formula & symmetry & theory & result \\
\hline
CCs & Immm, No. 71 & DFT-PBEsol & cell volume per atom 33.5 Å³ per atom \\
ordered YSe0.75S0.25 & Pm-3m, No. 221 & DFT-r2SCAN & cell parameter a 5.706 Å; theoretical density 5.584 g/cm³; average nearest-neighbour interatomic distance 2.853 Å \\